DFT results

crystal	space group	method	result
C10H4Br4N2	P-1	r²SCAN+rVV10	second-order elastic constant C24 -3.9 GPa; second-order elastic constant C25 2.7 GPa; second-order elastic constant C26 -0.5 GPa; second-order elastic constant C34 0.4 GPa; second-order elastic constant C35 -3.7 GPa; second-order elastic constant C36 -1.7 GPa
Fe2BaAs2	I4/mmm, #139	r²SCAN	second-order elastic constant C11 119 GPa; second-order elastic constant C12 26.0 GPa; second-order elastic constant C13 41.6 GPa; second-order elastic constant C33 87.8 GPa; second-order elastic constant C44 35.5 GPa; second-order elastic constant C66 41.7 GPa